Calculated properties

O₅SbV (P2₁/m) by r2SCAN+rVV10 => shear modulus G 44 GPa, E-modulus 108 GPa